Calculations on ordered In0.5Ga0.5S0.25Te0.25Se0.5 (#6) with r²SCAN+D3(BJ) yield a calculated density of 5.098 g/cm^3, an average distance from each atom to its closest neighbor of 2.491 angstrom, a cell parameter a of 6.773 angstrom, a b lattice parameter of 3.893 angstrom, a c-axis lattice parameter of 8.769 angstrom and a lattice angle β of the conventional cell of 104.7 °.
Calculations on SrPtO3 (#63) with GGA-PBEsol yield an E_form of -1.6 eV per atom.
Calculations on LaNiCuGa (#160) (+3% axial strain in the [1-100] direction) with MACE-MPA-0 (machine-learned potential) yield a lowest optical-branch frequency at the BZ center (negative for an imaginary mode) of 70.61 cm^-1.
Calculations on TiSn (P63/mmc) with RPA@r²SCAN yield an E_form of -0.2 eV per atom.